Computed values

According to r2SCAN+rVV10 with HSE06 band edges, nitrogen on the sulfur site in Mg$_4$TeSe$_2$S [#115] (remark: further charges may be stable) has a PL FWHM (300 K, electron capture, initial charge 0) of 0.47 eV.

According to HSE06, nitrogen on the oxygen site in c-In$_2$O$_3$ has an emission linewidth at 300 K for hole capture by the -1 charge state of 0.57 eV.

According to r2SCAN with HSE06 band edges, a cadmium vacancy in BeCdGe$_2$P$_4$ [#82] (remark: further charges may be stable) has a PL FWHM (300 K, electron capture, initial charge +1) of 0.27 eV.

According to HSE06, an oxygen vacancy in HfZrO$_4$ [#65] (site 4j at 0 0.19 0.5) (remark: further charges may be stable) has an emission linewidth at 300 K for hole capture by the +1 charge state of 0.67 eV.

At the r2SCAN with HSE06 band edges level, sulfur on the nitrogen site in Ba$_2$VN$_3$ [#64] (site 8f at 0 0.1 0.37) (remark: further charges may be stable) shows an emission linewidth at 300 K for hole capture by the 0 charge state of 0.44 eV.

According to r2SCAN+rVV10 with HSE06 band edges, indium on the tin site in ZrSnS$_3$ [#62] has a PL FWHM (300 K, electron capture, initial charge 0) of 0.34 eV.

According to r2SCAN with HSE06 band edges, carbon on the oxygen site in Na$_2$PdO$_2$ [#71] has an emission linewidth at 300 K for hole capture by the -1 charge state of 0.38 eV.

According to r2SCAN with HSE06 band edges, an aluminum antisite on the silicon site in Al$_4$SiO$_8$ [#12] (remark: further charges may be stable) has a PL FWHM (300 K, electron capture, initial charge 0) of 0.82 eV.

At the r2SCAN+rVV10 with HSE06 band edges level, cobalt at an interstitial site in tungstenite (WS$_2$) [#194] shows an emission linewidth at 300 K for hole capture by the -1 charge state of 0.18 eV.

According to r2SCAN with HSE06 band edges, lithium on the zinc site in CaZn$_3$O$_4$ [#8] (site 2a at 0.24 0 0.89) has a PL FWHM (300 K, electron capture, initial charge 0) of 0.48 eV.

At the r2SCAN with HSE06 band edges level, Si on Be's site in BeCdSi2P4 [I-4] (remark: further charges may be stable) shows an emission linewidth at 300 K for hole capture by the +1 charge state of 0.32 eV.

According to r2SCAN with HSE06 band edges, a nitrogen antisite on the oxygen site in Sr$_2$PO$_3$N [#62] (site 8d at 0.23 0.53 0.33) has a PL FWHM (300 K, electron capture, initial charge 0) of 0.73 eV.